At the HSE06 level, AgAsTeO6 in P-31c, no. 163 shows a calculated direct gap Eg^dir of 2.11 eV. According to HSE06, NaSnP in P63mc, no. 186 has a calculated direct gap Eg^dir of 1.80 eV.